- D022 NbPd3 [I4/mmm], Ge substituting for Nb, 1 in 9: HSE12s near-Fermi-level density of states (DOS, window half-width ≈ 0.4 eV) 0.357 states/eV per atom
- Mo5W2Nb [I4/mmm], neutral Nb antisite on the W site (Nb_{W}), 32-atom supercell, elemental reference states: MACE-MPA-0 (machine-learned potential) E_f -0.30 eV
- CaSr2BN3 [P4/mmm], (110) facet, t_film = 13.0 Å: PBEsol ionization potential (IP) 2.59 eV
- monoclinic NbAlO4, Ru replacing Nb (Ru_{Nb}), sublattice concentration 1/6: optB86b-vdW net spin magnetic moment per cell 3 μ_B, maximum local spin moment 1.767 μ_B
- GaCu3 [Pm-3m]: r2SCAN near-Fermi-level density of states (DOS, window half-width ≈ 0.4 eV) 0.285 states/eV per atom
- Ti3HfC2As2 [P3m1]: HSE06 near-Fermi-level density of states (DOS, window half-width ≈ 0.2 eV) 0.516 states/eV per atom
- Ir2TaTi [P4/mmm]: PBEsol formation energy from the elements -0.72 eV per atom
- KB2SbO6 [R-3], Mo substituting for Sb, 1 in 4: WC net spin magnetic moment per cell 1 μ_B, maximum local spin moment 0.771 μ_B
- ordered Ta0.5Nb0.5N [P-62m], (10-10) facet, t_film = 5.9 Å: PBEsol (remark: doubtful) near-Fermi-level density of states (DOS, window half-width ≈ 0.2 eV) 0.623 states/eV per atom
- AgPdS4 [P2/c], (010) facet, t_film = 7.7 Å: HISS (remark: doubtful: it includes the strain energy of another functional's geometry) surface energy σ 0.13 J/m²
- PtNi4Sc [Cmmm]: vdW-DF-cx near-Fermi-level density of states (DOS, window half-width ≈ 0.4 eV) 1.135 states/eV per atom
- Ni2CuIn [I-4m2], neutral In vacancy, 32-atom cell: r2SCAN+rVV10 (remark: doubtful: the average over energy may be far from the value at the Fermi level itself, and can even change the other way) near-Fermi-level density of states (DOS, window half-width ≈ 0.4 eV) 0.885 states/eV per atom
- TaSi2 [I4/mmm]: HSE06 theoretical E_g 0.00 eV [measured: TaSi2 (P6222): band gap = 0 eV (a metal, no gap)]
- WNiO4 [P2/c], P replacing O (P_{O}) (next to 1 Ni and 2 W), sublattice concentration 1/16: HISS (remark: not the ground state) theoretical E_LUMO − E_HOMO 1.916 eV, net spin magnetic moment per cell 7 μ_B, maximum local spin moment 1.769 μ_B
- SnPb3SSe3 [Cm]: HSE12+SOC theoretical E_g 0.48 eV
- La2GeI2, Se replacing I (Se_{I}) in a sheet, sublattice concentration 1/14: PBEsol ΔE_sub 0.72 eV